{"formula": "clean rutile-type GeO2(110)", "case": "etch step SOCl2(g) → Cl (on 1 Ge) + SOCl (on 1 Ge and 1 O) (SOCl2 breaking its S-Cl bond), 1.07 nm² cell", "xc": "r²SCAN+rVV10", "remark": "sensitive to the slab's thickness; charges from the smooth valence density", "total Bader charge of the gas-derived atoms at the transition state [e]": 0.03, "net Bader charge on the atoms originating from the gas, with the products adsorbed [e]": 0.14}
{"formula": "amorphous InGaO_x (In/Ga = 1/1)", "case": "Ga atom (neighbours O at 1.86, 1.94, 1.94, 1.97 and 1.99 Å; nearest metal Ga at 2.97 Å), defect-free, quenched sample 6", "xc": "r²SCAN ΔSCF", "remark": "not checked against measurements; a learned potential made the glass", "Ga 2p core-level shift (CLS) from the mean Ga binding energy in the pristine film [eV]": 0.13}
{"formula": "the gas-phase dissociative ionization e⁻ + SiMe3(SMe) → SiMe3 + SMe⁺ (rearranged) + 2 e⁻", "xc": "CCSD(T)//ωB97X-D3(BJ)", "remark": "not checked against measurements", "Eth (thermochemical, 0 K) [eV]": 11.75}
{"formula": "reaction Cu(hfac)(cod)* → Cu(cod)* + hfac* on Al-terminated θ-CuAl2(001) precovered with 3.8 CH3 per nm²", "case": "1.83 nm² cell, cod: 1,5-cyclooctadiene, hfac: hexafluoroacetylacetonate", "xc": "optB88-vdW//rev-vdW-DF2", "remark": "the same calculation in rev-vdW-DF2 missed its lab check on clean surfaces' barriers; the surface itself rearranges; a bond is so stretched that an adsorbate may be little more than its pieces; an adsorbed state may be short-lived; it may split as it lands; the search may have missed a lower arrangement of the layer", "energy barrier for the surface reaction from the adsorbed initial state [eV]": 0.38}
{"formula": "MgF2(110) surface", "case": "ligand transfer F* + SiBr4 → Br* + SiFBr3, which hands Br to a top Mg atom (originally bonded to 5 F), 1.58 nm² cell", "xc": "r²SCAN+rVV10", "remark": "the ligand ends on another atom", "ZPE(separated products) − ZPE(separated reactants) [eV]": 0.01}
{"formula": "Ni(tmeda)Cl2 adsorbed on Ni/Si-terminated NiSi(111) precovered with 5.2 CH3 per nm²", "case": "1.54 nm² cell, tmeda: tetramethylethylenediamine", "xc": "r²SCAN+rVV10//rev-vdW-DF2", "remark": "the same calculation in rev-vdW-DF2 missed its lab check on clean surfaces; it may split as it lands; may be bound too weakly, as this method favours another spin; it binds differently on the clean surface", "adsorption energy relative to that on the clean surface (positive = destabilized) [eV]": 2.09}
{"formula": "InF3(01-12)", "case": "ligand transfer F* + HBr → Br* + HF, which hands Br to a top In atom (originally bonded to 6 F), 1.17 nm² cell", "xc": "HSE06-D3(BJ)//r²SCAN+rVV10", "remark": "r2SCAN+rVV10 missed its lab check on barriers", "activation energy from the adsorbed state [eV]": 0.11, "ΔETS (relative to the separated reactants) [eV]": -0.23, "reverse activation barrier relative to the adsorbed products [eV]": 0.95}
{"formula": "GeO model cluster Ge(OH)-OGeOH at the third transition state of its germanium–oxygen bond cleavage by HCl in aqueous medium", "case": "3 further explicit waters, etchant at 1 mol/L, its parts already together, associative path; at this point: H transfer", "xc": "ωB97M-V/SMD//B3LYP-D4", "WBI(Ge–O_leaving)": 0.65, "intrinsic atomic orbital (IAO) charge on the Ge center [e]": 0.90, "IAO charge on the leaving O [e]": -0.83}
{"formula": "α-cristobalite SiO2(101) with 2.4 OSiMe3 and 2.4 OH per nm²", "case": "P atom (in a molecule with no bond to the surface; bonded to 3 O and C) of intact adsorbed BuPO3H2, coverage 0.61 per nm²", "xc": "HSE06 ΔSCF on r²SCAN+rVV10 geometries", "remark": "its lab check passed, but had no case like this; one of several forms of this termination", "BE(P 2p3/2) relative to E_vac of the surface prior to adsorption (single-line experimental calibration) [eV]": 138.34}
{"formula": "RhCl3(ads) → RhCl2(ads) + Cl(ads) on Rh(111) at a B precoverage of 23.8 nm⁻²", "case": "1.01 nm² cell", "xc": "r²SCAN+rVV10//rev-vdW-DF2", "remark": "the same calculation in rev-vdW-DF2 missed its lab check on clean surfaces' barriers; the layer has a lower arrangement that the search missed; the saddle has no imaginary mode on a rigid slab; the surface itself rearranges; counts from the reactant's rearranged layer; the saddle is mainly another motion than the bond's breaking; the slab's lower magnetic state isn't used; the clean surface's value is doubtful", "transition-state destabilisation relative to the clean surface, both energies referenced to the gas (positive = less stable) [eV]": -0.68}
{"formula": "alpha-Al2O3", "sg": "R-3c", "case": "Zn–Zn complex (Zn_Al–Zn_Al), charge 0, spin 1, about Ci symmetry, nucleus: Al with 6 O at 1.84 to 2.00 Å, 1.85 Å from the atom with the most spin, mean of 2 alike", "xc": "DD-PBE0 on HSE06 geometries", "remark": "HSE06, which gave the structure, may spread the hole too far", "²⁷Al quadrupolar coupling constant [MHz]": 2.13, "N↑ − N↓ in the atom's Voronoi cell [electrons]": -0.006}
{"formula": "acetylacetonate release IrO(acac)* → IrO* + acac* on iridium (100)", "case": "acac: acetylacetonate", "xc": "rev-vdW-DF2", "remark": "this method missed its lab check; the barrier may be too low, as DFT didn't follow the whole path", "energy barrier for the surface reaction from the adsorbed initial state [eV]": 1.06}
{"formula": "GaN", "case": "Mn–P complex (Mn_Ga–P_N), charge +1, spin 3/2, about Cs symmetry, nucleus: Ga with 4 N at 1.93 to 1.98 Å, 3.28 Å from the atom with the most spin, mean of 2 alike", "xc": "DD-PBE0 on HSE06 geometries", "remark": "the isotropic part lacks core polarization", "A_iso(⁶⁹Ga) [MHz]": 29.2, "anisotropic part (A∥ − a_iso)/2 of the ⁶⁹Ga hyperfine interaction [MHz]": 1.77}
{"formula": "SiH4 adsorbate on delta-Ni2Si(100) indexed with b < a < c, Ni termination, precovered with Cl at 5.7 nm⁻²", "case": "1.05 nm² cell", "xc": "r²SCAN+rVV10//rev-vdW-DF2", "remark": "the same calculation in rev-vdW-DF2 missed its lab check on clean surfaces", "E_ads (negative if bound) [eV]": -1.74, "adsorption energy relative to that on the clean surface (positive = destabilized) [eV]": 0.26}
{"formula": "a-InGaZnO (In:Ga:Zn = 2:1:2)", "case": "O atom (bonded to 3 In and 1 Zn; 2.77 Å from the defect) at interstitial H (charge -1; as H on metal; nearest metals Zn at 1.7 Å, Ga at 2.0 Å, Zn at 2.0 Å, Ga at 3.1 Å and Zn at 3.2 Å)", "xc": "HSE06 on r²SCAN geometries", "remark": "such values missed their lab check; a learned potential made the glass; usually not the lowest form at this charge", "¹⁷O quadrupole coupling constant (C_Q) [MHz]": -2.58}
{"formula": "bare MgO(100)", "case": "one impact of a neutral 15 eV Ar atom, incident along the normal, aimed at a point 0.1 Å from the middle of the widest gap between the top atoms, on a line that passes 1.40 Å from O at the top and 1.45 Å from Mg at the top, slab at 0 K, depths below the host's highest atom, negative above it", "xc": "r²SCAN molecular dynamics", "remark": "one trajectory, not a mean", "distance from the impinging particle to its closest neighbor after 74 fs of simulation time [angstrom]": 2.48, "distance from the impinging particle to its closest neighbor after 107 fs of simulation time [angstrom]": 2.44, "distance from the impinging particle to its closest neighbor after 125 fs of simulation time [angstrom]": 2.59, "distance from the impinging particle to its closest neighbor after 138.7 fs of simulation time [angstrom]": 3.04, "distance from the impinging particle to its closest neighbor after 151.8 fs of simulation time [angstrom]": 3.63, "distance from the impinging particle to its closest neighbor after 164.9 fs of simulation time [angstrom]": 4.28}
{"formula": "zinc-blende InP", "sg": "F-43m", "case": "In on P's site, net spin 0 μB at charge +4 and 1 μB at charge +3", "xc": "r²SCAN", "remark": "one charge is never the lowest (negative U); one charge would lose its carrier to a band", "configuration-coordinate difference ΔQ between the q = +4 and q = +3 equilibrium geometries [amu^½ Å]": 17.81, "max. atomic displacement, +4/+3 [angstrom]": 1.61}
{"formula": "atomic C on the Si/Ti-terminated TiSi(210) surface", "case": "axes b < c < a, 1.0 C atoms/nm², most stable site", "xc": "RPBE on rescaled rev-vdW-DF2 geometries", "remark": "the same calculation in rev-vdW-DF2 missed its lab check on pure metals", "E_ads = E(slab + C) − E(slab) − [E(CH4, gas) − 2 E(H2, gas)] [eV]": 2.58}
{"formula": "adsorbate-free Al(111)", "case": "Mo atom (bonded to 5 Cl, and to Al of the surface) of intact adsorbed MoCl5, coverage 0.91 per nm²", "xc": "RPBE ΔSCF on r²SCAN+rVV10 geometries", "remark": "its lab check passed, but had no case like this; may be in another magnetic state; its calibration, in a metal, may not carry over; less sure for a transition metal in a compound", "Mo 3d5/2 BE (vs. EF, one-point calibration to experiment) [eV]": 227.65}
{"formula": "beta-Si3N4", "case": "Si-site Rh (Rh_Si), charge +1, no free-carrier scattering, 1e20 defects/cm³", "xc": "PBEsol (partly with r²SCAN force constants) + T-matrix and Boltzmann transport", "remark": "the same calculation in r2SCAN missed its lab check on dopants that give free carriers; the defect's scattering is probably a little low; may not be converged in the phonon mesh; this method makes the pure crystal's conductivity far too high", "κL (⊥ c, 300 K) [W m-1 K-1]": 41.2, "lattice contribution to the thermal conductivity in the c direction at 300 K [W m-1 K-1]": 74.3}
{"formula": "single Ti adatom at a densely packed step edge of W(110)", "xc": "transition-state theory on RPBE with r²SCAN+rVV10's prefactor", "remark": "the same calculation in r2SCAN+rVV10 missed its lab check on barriers", "terrace site-to-site jump frequency per path at 25 °C [s⁻¹]": 16000, "terrace site-to-site jump frequency per path at 100 °C [s⁻¹]": 760000, "terrace site-to-site jump frequency per path at 250 °C [s⁻¹]": 6e+07, "terrace site-to-site jump frequency per path at 400 °C [s⁻¹]": 6.8e+08}
{"formula": "cassiterite (SnO2)", "case": "Re at the Sn position, net spin 1 μB at charge +2 and 2 μB at charge +1", "xc": "HSE06", "remark": "such barriers missed their lab check, and real ones can be far lower", "ΔEb for electron capture, q = +2 (classical, from potential energy curves along the configuration coordinate) [eV]": 0.02, "Marcus barrier for electron capture in charge state +2 [eV]": 0.02, "height of the crossing point above the initial-state minimum in the configuration coordinate diagram, hole capture at q = +1 [eV]": 0.25, "Eb (Marcus), hole capture, q = +1 [eV]": 0.27}
{"formula": "perovskite SrHfO3 with 2 Na for Sr and 1 O vacancy in 8 formula units", "case": "lowest arrangement found, stress-free, space group Pm, pseudocubic axes a ≤ b ≤ c", "xc": "PBEsol", "remark": "the same calculation in PBEsol on the r2SCAN+rVV10 structure missed its lab check", "high-frequency dielectric constant along a": 4.30, "ion-clamped dielectric constant along b": 4.31, "high-frequency dielectric constant along c": 4.23}
{"formula": "aqueous cleavage of the In-O bond of In(OH)2(H2O)-OZn(OH)(H2O)2 (a cluster model of an oxide of In, Ga, Zn or Sn, such as IGZO or ITO) by acid hydrolysis with H3O⁺", "case": "3 further explicit waters, etchant at 1 mol/L, hydrolysis", "xc": "LC-ωPBE-D3(BJ)/SMD//B3LYP-D4", "remark": "this method missed its lab check; the metal has fewer neighbors than in many solids, so may react far more easily than its film; the metal may hold too few waters; ωB97M-V's barriers on metals are below measured ones; forms with a further bridge, which can be much lower, were left out", "Gibbs energy of activation at 25 °C taken as the largest increase from the reactants or any preceding minimum [kJ mol⁻¹]": 33.7, "log10 of the Eyring rate constant per bond (s⁻¹) at 25 °C and 1 M etchant": 6.9}